## CsCl-type yttrium monoantimonide
HSE06 results
calculated electronic band gap: 0.00 eV